crystal, system, functional, remark, result
amorphous SiO2 with 4.1 OH/nm², "reaction O-[C3H9Si]* + SiH(NMe2)3 → O-SiH(NMe2)2* + [C3H9Si]NMe2 (SiH(NMe2)3 = tris(dimethylamino)silane) at a full inhibitor layer of (dimethylamino)trimethylsilane (bound by SiMe3(NMe2) + H* → SiC3H9* + C2H7N; 2.8 per nm²), cell footprint 1.45 nm², gas pressure set to 10 Pa", transition-state theory on ωB97M-V//r2SCAN+rVV10, not checked against measurements; one patch of a glass that a learned potential made; the slab has a lower form; with estimated vibrations, "log10 of net reaction events per site per second at 150 °C, disregarding competing reactions -27.2; log10 of net reaction events per site per second at 250 °C, disregarding competing reactions -22.7; log10 of net reaction events per site per second at 350 °C, disregarding competing reactions -19.6"
amorphous HfO2 with 6.7 OH/nm², "reaction Hf(NEtMe)4 → HfC12H32N4(H)* (in which the surface's O-H bond parts, with what it took from the surface in brackets; Hf(NEtMe)4 = tetrakis(ethylmethylamido)hafnium) at a full inhibitor layer of trimethoxy(propyl)silane (bound by Si(nPr)(OMe)3 + H* → SiC5H13O2* + CH4O; 2.5 per nm²), cell footprint 1.19 nm², gas pressure set to 10 Pa", transition-state theory on HSE06-D3(BJ)//r2SCAN+rVV10, "not checked against measurements; an unconfirmed saddle; one patch of a glass that a learned potential made; other bonds change too; the product can fall back, so it assumes a further step that takes 1 s; with estimated vibrations", "log10 of net reaction events per site per second at 150 °C, disregarding competing reactions -25.9; log10 of net reaction events per site per second at 250 °C, disregarding competing reactions -24.2; log10 of net reaction events per site per second at 350 °C, disregarding competing reactions -23.6"
amorphous Al2O3 with 7.2 OH/nm², "reaction C4H4N* + H2 → pyrrole + H* at a full inhibitor layer of pyrrole (bound by pyrrole + OH* → C4H4N* + H2O; 2.7 per nm²), cell footprint 1.11 nm², gas pressure set to 10 Pa", transition-state theory on ωB97M-V//r2SCAN+rVV10, r2SCAN+rVV10 missed its lab check on layers' densities and losses; a higher saddle may lie on the way; one patch of a glass that a learned potential made; the slab has a lower form, "log10 of net reaction events per site per second at 150 °C, disregarding competing reactions -18.5; log10 of net reaction events per site per second at 250 °C, disregarding competing reactions -14.5; log10 of net reaction events per site per second at 350 °C, disregarding competing reactions -11.8; log10 of net reaction events per site per second at 450 °C, disregarding competing reactions -9.9"
clean molybdenum (110) surface, "reaction Mo(NtBu)2(NMe2)2 → Mo(NtBu)2(NMe2)* + NMe2* (Mo(NtBu)2(NMe2)2 = bis(tert-butylimido)bis(dimethylamido)molybdenum) at a full inhibitor layer of aniline (bound by aniline → C6H6N* + ½ H2; 2.6 per nm²), cell footprint 1.54 nm², gas pressure set to 10 Pa", transition-state theory on r2SCAN+rVV10, "not checked against measurements; from a constrained structure, not a true saddle; the final products' energy is unknown; with estimated vibrations", "log10 of net reaction events per site per second at 150 °C, disregarding competing reactions -37.2; log10 of net reaction events per site per second at 250 °C, disregarding competing reactions -31.5; log10 of net reaction events per site per second at 350 °C, disregarding competing reactions -27.6"